Within ωB97X-D3(BJ), gaseous tBuNH2 (name: tert-butylamine) is found to have a lowest CH₃ Hirshfeld group charge of -0.01 e, a most positive Hirshfeld charge on a single CH₃ group of 0.01 e, a partial charge (Hirshfeld) of the C not bound to any H of 0.02 e and a Hirshfeld fragment charge q(NH₂) of -0.05 e.
Within ωB97X-D3(BJ), gaseous Hacnac⁺ (doublet, cation of: 4-methylamino-3-penten-2-one) is found to have a lowest CH₃ Hirshfeld group charge of 0.15 e, a most positive Hirshfeld charge on a single CH₃ group of 0.26 e, a least positive Hirshfeld partial charge on a single carbon atom bearing no hydrogen of 0.13 e, a maximum partial charge (Hirshfeld) on one C with no bonded H neighbors of 0.17 e, a Hirshfeld fragment charge q(NH) of 0.15 e and a Hirshfeld fragment charge q(CH) of 0.15 e.
Within ωB97X-D3(BJ), gaseous OSiMe3 (name: trimethylsiloxyl radical) is found to have a lowest CH₃ Hirshfeld group charge of -0.07 e, a most positive Hirshfeld charge on a single CH₃ group of -0.05 e, a Hirshfeld charge on Si of 0.43 e, a Hirshfeld charge on O of -0.23 e, a minimum stockholder (Hirshfeld) spin population summed over the atoms of one CH₃ group of 0.01 and a highest spin population of a single CH₃ unit from Hirshfeld analysis of 0.06.
Within ωB97X-D3(BJ), gaseous tBuI⁺ (doublet, cation of: tert-butyl iodide) is found to have a lowest CH₃ Hirshfeld group charge of 0.12 e, a most positive Hirshfeld charge on a single CH₃ group of 0.13 e, a partial charge (Hirshfeld) of the C not bound to any H of 0.07 e, a Hirshfeld charge on I of 0.55 e, a minimum stockholder (Hirshfeld) spin population summed over the atoms of one CH₃ group of 0.00 and a highest spin population of a single CH₃ unit from Hirshfeld analysis of 0.03.
gaseous tBuOH (name: tert-butanol) was studied in ωB97X-D3(BJ), where its lowest CH₃ Hirshfeld group charge equals 0.01 e, its most positive Hirshfeld charge on a single CH₃ group equals 0.02 e, its partial charge (Hirshfeld) of the C not bound to any H equals 0.05 e and its Hirshfeld fragment charge q(OH) equals -0.08 e.
Within ωB97X-D3(BJ), gaseous tBuSH⁺ (doublet, cation of: tert-butanethiol) is found to have a lowest CH₃ Hirshfeld group charge of 0.12 e, a most positive Hirshfeld charge on a single CH₃ group of 0.13 e, a partial charge (Hirshfeld) of the C not bound to any H of 0.01 e, a Hirshfeld fragment charge q(SH) of 0.61 e, a minimum stockholder (Hirshfeld) spin population summed over the atoms of one CH₃ group of 0.00 and a highest spin population of a single CH₃ unit from Hirshfeld analysis of 0.05.
Within ωB97X-D3(BJ), gaseous NtBu⁻ (doublet, anion of: tert-butylnitrene) is found to have a lowest CH₃ Hirshfeld group charge of -0.13 e, a most positive Hirshfeld charge on a single CH₃ group of -0.08 e, a partial charge (Hirshfeld) of the C not bound to any H of -0.10 e, a Hirshfeld charge on N of -0.58 e, a minimum stockholder (Hirshfeld) spin population summed over the atoms of one CH₃ group of 0.01 and a highest spin population of a single CH₃ unit from Hirshfeld analysis of 0.07.
gaseous OMCTS⁺ (doublet, cation of: octamethylcyclotetrasiloxane) was studied in ωB97X-D3(BJ), where its lowest CH₃ Hirshfeld group charge equals -0.05 e, its most positive Hirshfeld charge on a single CH₃ group equals 0.29 e, its minimum Hirshfeld atomic charge q(Si) equals 0.53 e, its maximum Hirshfeld atomic charge q_max(Si) equals 0.61 e, its minimum Hirshfeld atomic charge q(O) equals -0.35 e and its maximum Hirshfeld atomic charge q_max(O) equals -0.32 e.
Within ωB97X-D3(BJ), gaseous NiPr2⁻ (singlet, anion of: diisopropylaminyl radical) is found to have a lowest CH₃ Hirshfeld group charge of -0.11 e, a most positive Hirshfeld charge on a single CH₃ group of -0.10 e, a Hirshfeld charge on each CH group of -0.07 e and a Hirshfeld charge on N of -0.43 e.
gaseous tBuSH (name: tert-butanethiol) was studied in ωB97X-D3(BJ), where its lowest CH₃ Hirshfeld group charge equals 0.01 e, its most positive Hirshfeld charge on a single CH₃ group equals 0.03 e, its partial charge (Hirshfeld) of the C not bound to any H equals -0.01 e and its Hirshfeld fragment charge q(SH) equals -0.03 e.
Within ωB97X-D3(BJ), gaseous Hthd⁻ (doublet, anion of: 2,2,6,6-tetramethyl-3,5-heptanedione (enol)) (remark: more diffuse functions might bind the anion more; the ion is at best metastable) is found to have a lowest CH₃ Hirshfeld group charge of -0.03 e, a most positive Hirshfeld charge on a single CH₃ group of -0.01 e, a least positive Hirshfeld partial charge on a single carbon atom bearing no hydrogen of -0.08 e, a maximum partial charge (Hirshfeld) on one C with no bonded H neighbors of -0.02 e, a Hirshfeld fragment charge q(OH) of -0.13 e and a Hirshfeld fragment charge q(CH) of -0.15 e.
Within ωB97X-D3(BJ), gaseous Hdmap (name: 1-dimethylamino-2-propanol) is found to have a lowest CH₃ Hirshfeld group charge of 0.02 e, a most positive Hirshfeld charge on a single CH₃ group of 0.07 e, a Hirshfeld fragment charge q(CH) of 0.05 e, a Hirshfeld fragment charge q(OH) of -0.12 e, a Hirshfeld fragment charge q(CH₂) of 0.05 e and a Hirshfeld charge on N of -0.14 e.
Within ωB97X-D3(BJ), gaseous AcOMe⁺ (doublet, cation of: methyl acetate) is found to have a lowest CH₃ Hirshfeld group charge of 0.30 e, a most positive Hirshfeld charge on a single CH₃ group of 0.33 e, a minimum Hirshfeld atomic charge q(O) of -0.03 e, a maximum Hirshfeld atomic charge q_max(O) of 0.10 e, a partial charge (Hirshfeld) of the C not bound to any H of 0.29 e and a minimum stockholder (Hirshfeld) spin population summed over the atoms of one CH₃ group of 0.01.
gaseous NEtMe (name: ethylmethylaminyl radical) was studied in ωB97X-D3(BJ), where its lowest CH₃ Hirshfeld group charge equals 0.01 e, its most positive Hirshfeld charge on a single CH₃ group equals 0.08 e, its Hirshfeld fragment charge q(CH₂) equals 0.06 e, its Hirshfeld charge on N equals -0.15 e, its minimum stockholder (Hirshfeld) spin population summed over the atoms of one CH₃ group equals 0.01 and its highest spin population of a single CH₃ unit from Hirshfeld analysis equals 0.12.